C40 NbSi2 (P6422), (21-30) surface
functional: DFT-r2SCAN
γ_surf: 2.25 J m-2